r2SCAN ΔSCF gives an O atom (neighbours In at 2.08 Å (which has 5 O), In at 2.13 Å (6 O), In at 2.27 Å (6 O), In at 2.47 Å (7 O)) in amorphous In-Ga-O with In:Ga = 2:1 (defect-free, melt-quenched sample 8) (remark: not checked against measurements; a learned potential made the glass) an O 1s core-level binding energy shift relative to the O average in the defect-free film of -0.13 eV.
PBEsol ΔSCF on HSE06+D3(BJ) geometries gives an O atom (bonded to 3 Hf at 2.00 to 2.18 Å; 2.4 Å from the defect's centre; 4.1 Å into the amorphous HfO2 from the interface) at an O vacancy (charge +1; spin moment 1 μB; 3.2 Å into the amorphous HfO2 from the interface) in a stack of amorphous HfO$_{2}$ film on a monolayer of WS$_{2}$ (remark: atoms' shifts narrowly missed their lab check; one small model of the interface; the mean of any spin-split line) an E$_{B}$ − ⟨E$_{B}$⟩ for O 1s (average taken inside the amorphous HfO$_{2}$ without the defect) of 0.35 eV.
PBEsol ΔSCF on r2SCAN geometries gives the complex formed by carbon-site oxygen and silicon-site scandium in 4H-SiC (#186) (4H polytype, charge -1, on the C site with 4 Si at 1.88 to 1.90 Å and the Si site with 4 C at 1.88 to 1.89 Å, atom: O with 2 Si at 1.67 to 1.68 Å and 1 Sc at 2.11 Å, part of the defect) (remark: such values missed their lab check) an O 1s core-level shift with respect to O_C in the +2 charge state of -2.66 eV.
r2SCAN ΔSCF on HSE06 geometries gives an O atom (bonded to 3 Zr at 2.02 to 2.09 Å; 2.3 Å from the defect's centre; 5.2 Å into the amorphous Hf0.5Zr0.5O2 from the interface) at an O vacancy (charge 0; 5.6 Å into the amorphous Hf0.5Zr0.5O2 from the interface) in a stack of amorphous Hf0.5Zr0.5O2 on amorphous SiO2 (remark: atoms' shifts narrowly missed their lab check; one small model of the interface; includes a wider rearrangement of the stack) a defect-induced shift in the O 1s binding energy of the same atom of 0.04 eV.
HSE06 ΔSCF on r2SCAN geometries predicts that an O atom (neighbours Ga at 1.81 Å (which has 4 O), Zn at 1.88 Å (4 O), In at 2.10 Å (5 O); 3.72 Å from the defect) at an O vacancy with one H 3.6 Å away (charge -1; as H on metal; the missing O was bonded to 2 In and 1 Zn; the metals nearest to the vacant site are Zn at 1.4 Å, Ga at 1.5 Å, In at 2.4 Å, Zn at 2.9 Å and Zn at 3.5 Å) in amorphous InGaZnO$_{4}$ generated with a cooling rate of 3 K/ps (remark: not checked against measurements; a learned potential made the glass; metals trap two of the electrons, and in HSE06 such forms are almost never as stable as charge +1; without the cell's charged background, about 0.2 eV higher per unit of positive charge) has an O 1s core-level binding energy shift relative to the O average in the defect-free film of -0.59 eV.
LAK ΔSCF on r2SCAN geometries predicts that an O atom (neighbours Ga at 1.91 Å (which has 4 O), Ga at 1.98 Å (4 O), In at 2.19 Å (5 O), In at 2.26 Å (6 O); 2.0 Å from the defect) at an O vacancy (charge +2; the missing O was bonded to 1 In and 2 Ga; nearest metals Ga at 1.8 Å, In at 2.4 Å, Ga at 2.7 Å, Ga at 3.2 Å and In at 3.6 Å) in non-crystalline In–Ga–Zn oxide with [In]:[Ga]:[Zn] = 1:1:2 (remark: not checked against measurements; a learned potential made the glass; without the cell's charged background, about 0.2 eV higher per unit of positive charge) has an O 1s core-level binding energy shift relative to the O average in the defect-free film of 1.02 eV.
r2SCAN ΔSCF predicts that titanium-site nickel in rutile (TiO$_{2}$) (charge 0, atom: O with 1 Ni at 1.89 Å and 2 Ti at 1.93 to 2.00 Å, 1.9 Å from the defect) (remark: such values missed their lab check; metastable, as the same atoms form a lower defect; the ground state's spin is unsure) has a ΔE$_{B}$(O 1s) relative to the perfect crystal of 0.04 eV, an initial-state term of ΔE$_{B}$(O 1s) (defective minus perfect crystal) of 0.37 eV and a final-state contribution to the O 1s core-level shift relative to the perfect crystal of -0.33 eV.
HSE06 ΔSCF on r2SCAN+rVV10 geometries predicts that an O atom (in C5H7O2; bonded to C, and to Zn of the surface; accepting an H bond from O) of reacted acetylacetone (enol) (split into C5H7O2 (on Zn) and H (on O)) on fluorinated wurtzite-phase ZnO(10-10) carrying 11.9 F/nm² (adsorption density 0.75 nm⁻²) (remark: not checked against measurements; the surface is metastable, as it has a lower form; other products may be lower) has an O 1s binding energy shift relative to O bonded to C in gas-phase acetylacetone of 0.83 eV.
PBEsol ΔSCF on r2SCAN geometries gives the complex formed by zirconium-site silicon and zirconium-site titanium in monoclinic ZrO$_{2}$ (#14) (charge 0, atom: O with 1 Si at 1.66 Å, 1 Zr at 2.20 Å and 1 Ti at 2.25 Å, 1.7 Å from the defect) (remark: such values missed their lab check) a ΔE$_{B}$(O 1s) relative to the same site in the perfect lattice of 0.70 eV and a ΔE$_{B}$(O 1s) relative to the perfect-crystal O site average of 0.48 eV.
r2SCAN ΔSCF on r2SCAN+rVV10 geometries gives an O atom (in CO; bonded to C) of the adsorbed product of the step CCTBA → CO* + C11H10Co2O5* (CCTBA dissociates at its Co-C bond) on clean TiN(100) surface (adsorption density 0.86 nm⁻²) (remark: not checked against measurements; the product may have lower forms) a ΔE$_{B}$(O 1s) + Φ(adsorbate-free surface), relative to gaseous Co2(CO)6(HC≡CtBu), O bonded to C of -3.55 eV, an initial-state part of the O 1s shift (relative to O bonded to C in gaseous CCTBA, after adding the adsorbate-free surface's work function) of -0.66 eV and a final-state (screening) part of the O 1s shift (relative to O bonded to C in gaseous CCTBA, after adding the adsorbate-free surface's work function) of -2.89 eV.
PBEsol ΔSCF on r2SCAN geometries gives an O atom (bonded to 4 Hf at 2.11 to 2.32 Å; 2.5 Å from the defect's centre; 3.5 Å into the amorphous HfO2 from the electrode's outer plane) at H on O's site (1.3 Å outside the electrode's outer plane) in a stack of metal-insulator-metal stack (amorphous HfO$_{2}$, W(110) electrodes, O excess of 6.2 atoms/nm²) (remark: atoms' shifts narrowly missed their lab check; one small model of the interface; the stack has a lower, rebuilt form; the shift's zero is unsure by a few tenths of an eV) a ΔBE(O 1s) vs. the defect-free a-HfO$_{2}$ average at 3–5.5 Å from the metal of 0.08 eV, a frozen-orbital (initial-state) contribution to the O 1s BE shift relative to the mean line of defect-free amorphous HfO$_{2}$ at 3–5.5 Å from the metal of 0.18 eV and a final-state contribution to the O 1s core-level shift relative to the average line 3 to 5.5 Å from the metal in defect-free amorphous HfO$_{2}$ of -0.10 eV.
HSE06 ΔSCF on r2SCAN geometries predicts that an O atom (of a hydroxyl; neighbours Ga at 2.01 Å (which has 5 O), In at 2.20 Å (6 O); H at 0.973 Å; 0.97 Å from the defect) at interstitial H (charge -1; as a hydroxyl; nearest metals Ga at 2.4 Å, Ga at 2.6 Å, In at 2.7 Å, Ga at 2.9 Å and In at 2.9 Å) in amorphous In-Ga-O with In:Ga = 1:2 (remark: a learned potential made the glass; metals trap two of the electrons, and in HSE06 such forms are almost never as stable as charge +1; includes a lasting rearrangement of the glass; without the cell's charged background, about 0.2 eV higher per unit of positive charge) has an O 1s core-level binding energy shift relative to the O average in the defect-free film of 1.05 eV.
HSE06 ΔSCF gives an O atom (bonded to 1 Al at 1.81 Å, 1 Ga at 1.97 Å and 1 In at 2.15 Å; 5.0 Å from the defect's centre; 0.2 Å into the amorphous Al2O3 from the interface) at an O vacancy (charge +2; at the interface) in a stack of Al$_{2}$O$_{3}$-covered, cation-terminated In$_{0.5}$Ga$_{0.5}$As(001) (remark: atoms' shifts narrowly missed their lab check; one small model of the interface; the alloy is an ordered stand-in; not converged with the cell's size) an E$_{B}$ − ⟨E$_{B}$⟩ for O 1s (average taken inside the amorphous Al$_{2}$O$_{3}$ without the defect) of -0.26 eV.
r2SCAN ΔSCF on HSE06 geometries predicts that an O atom (bonded to 2 Si at 1.63 to 1.67 Å with an angle of 134°; 2.9 Å from the defect's centre; 0.3 Å into the amorphous SiO2 from the interface) at a Si dangling bond (backed by two O and one Si) with added OH (charge 0; 1.6 Å into the amorphous SiO2 from the interface) in a stack of SiO$_{2}$ on (110)-oriented Si (remark: atoms' shifts narrowly missed their lab check; one small model of the interface) has an E$_{B}$ − ⟨E$_{B}$⟩ for O 1s (average taken inside the amorphous SiO$_{2}$ without the defect) of -0.89 eV.
r2SCAN ΔSCF predicts that an O atom (neighbours Ga at 1.84 Å (which has 4 O), Ga at 1.86 Å (4 O), Zn at 2.01 Å (5 O)) in non-crystalline In–Ga–Zn oxide with [In]:[Ga]:[Zn] = 2:3:1 (defect-free, melt-quenched sample 3) (remark: not checked against measurements; a learned potential made the glass) has an O 1s core-level binding energy shift relative to the O average in the defect-free film of -0.03 eV.
PBEsol ΔSCF on HSE06 geometries gives an O atom (bonded to 2 Si at 1.62 Å with an angle of 138°; 2.2 Å from the defect's centre; 1.8 Å into the amorphous SiO2 from the interface) at a Si dangling bond (backed by two O and one Si) with added Cl (charge 0; 1.8 Å into the amorphous SiO2 from the interface) in a stack of SiO$_{2}$/Si$_{0.75}$Ge$_{0.25}$(110) strained to Si (remark: atoms' shifts narrowly missed their lab check; one small model of the interface) an E$_{B}$ − ⟨E$_{B}$⟩ for O 1s (average taken inside the amorphous SiO$_{2}$ without the defect) of -0.46 eV, an initial-state (IS) core-level shift ΔE$_{IS}$ of O 1s, with the mean binding energy inside the defect-free amorphous SiO$_{2}$ taken as zero of 0.18 eV and a screening contribution to the O 1s binding-energy shift with respect to the average inside the a-SiO$_{2}$ without the defect of -0.64 eV.
PBEsol ΔSCF on r2SCAN geometries predicts that the complex formed by lanthanum-site zirconium and the hydrogen interstitial in hexagonal La$_{2}$O$_{3}$ (charge -2, atom: O with 1 Zr at 2.13 Å and 4 La at 2.73 to 2.75 Å, 2.1 Å from the defect) (remark: such values missed their lab check) has a ΔE$_{B}$(O 1s) relative to the same site in the perfect lattice of 0.30 eV and a ΔE$_{B}$(O 1s) relative to the perfect-crystal O site average of 0.04 eV.
LAK ΔSCF on r2SCAN geometries predicts that the O atom (of those within 4 Å) whose 1s level changes most at an O vacancy holding two H (charge 0) in amorphous In-Ga-Zn oxide (In:Ga:Zn = 5:1:6) (remark: not checked against measurements; a learned potential made the glass; some sites include a lasting rearrangement of the glass) has a mean O 1s core-level binding-energy shift over 6 sites (relative to the O mean in the defect-free film) of -0.12 eV, an O 1s BE shift vs. the defect-free film's O mean (lowest of 6 sites) of -0.46 eV, a XPS binding-energy shift of O 1s from the oxygen average in the defect-free film (highest value among 6 sites) of 0.43 eV and a 1σ of the O 1s CLS (N = 6 sites) of 0.33 eV.
HSE06 ΔSCF on r2SCAN geometries gives the complex formed by hafnium-site tin and hafnium-site yttrium in m-HfO$_{2}$ (charge -1, atom: O with 1 Sn at 1.99 Å, 1 Hf at 2.08 Å and 1 Y at 2.19 Å, 2.0 Å from the defect) (remark: such values missed their lab check) a ΔE$_{B}$(O 1s) relative to the same site in the perfect lattice of -0.39 eV and a ΔE$_{B}$(O 1s) relative to the perfect-crystal O site average of -0.65 eV.
r2SCAN ΔSCF on HSE06 geometries gives an O atom (bonded to 2 Si at 1.59 to 1.60 Å with an angle of 154°; 4.3 Å from the defect's centre; 1.4 Å into the amorphous SiO2 from the interface at the N face (000-1) of GaN) at an O vacancy (charge 0; 1.3 Å into the amorphous SiO2 from the interface at the N face (000-1) of GaN) in a stack of SiO$_{2}$ on polar GaN surfaces (remark: atoms' shifts narrowly missed their lab check; one small model of the interface) an E$_{B}$ − ⟨E$_{B}$⟩ for O 1s (average taken inside the amorphous SiO$_{2}$ without the defect) of -0.44 eV.
PBEsol ΔSCF on r2SCAN geometries predicts that an O atom (bonded to 1 Si at 1.69 Å, 1 Al at 1.84 Å and 1 Ta at 2.23 Å; bonded to the added Si; 2.1 Å into the amorphous Al2O3 from the electrode's outer plane) at Si on Al's site (2.9 Å into the amorphous Al2O3 from the electrode's outer plane) in a stack of TaN(001)/amorphous Al$_{2}$O$_{3}$/TaN(001) with an excess of 4.8 O atoms nm⁻² (remark: atoms' shifts narrowly missed their lab check; one small model of the interface; the stack has a lower, rebuilt form) has a defect-induced shift in the O 1s binding energy of the same atom of 0.86 eV, an O 1s ΔBE, initial-state part (with defect minus without, same atom) of 0.67 eV and a final-state contribution to the O 1s core-level shift relative to the same atom without the defect of 0.19 eV.
PBEsol ΔSCF on r2SCAN+rVV10 geometries predicts that a surface O atom (bonded to H and 2 Al, and to Zr of the adsorbate; level with the adsorbate-free surface's top heavy atom) beside the adsorbed product of the step O-H* + O-ZrCl3* → (O)2ZrCl2* + HCl (earlier: ZrCl4 binds at O-H and loses Cl as HCl) on hydroxylated (0001) surface of α-Al$_{2}$O$_{3}$ with a bridging OH density of 15.3 nm⁻² (adsorption density 0.73 nm⁻²) (remark: its lab check passed, but had no case like this; the product may have lower forms) has an O 1s core-level shift with respect to the substrate line of 1.97 eV.
HSE06 ΔSCF on r2SCAN geometries predicts that the complex formed by germanium-site gallium and germanium-site antimony in rutile GeO$_{2}$ (#136) (charge 0, atom: O with 1 Ge at 1.87 Å, 1 Sb at 1.93 Å and 1 Ga at 1.96 Å, 1.9 Å from the defect) (remark: such values missed their lab check) has a ΔE$_{B}$(O 1s) relative to the perfect crystal of -0.03 eV.
HSE06 ΔSCF predicts that an O atom (bonded to 3 Hf at 2.00 to 2.28 Å; 2.4 Å from the defect's centre; 4.5 Å into the amorphous HfO2 from the interface) at an O vacancy (charge +2; 3.7 Å into the amorphous HfO2 from the interface) in a stack of HfO$_{2}$ on InGaZnO$_{4}$ (both amorphous) (remark: atoms' shifts narrowly missed their lab check; one small model of the interface; includes a wider rearrangement of the stack) has an E$_{B}$ − ⟨E$_{B}$⟩ for O 1s (average taken inside the amorphous HfO$_{2}$ without the defect) of 0.91 eV.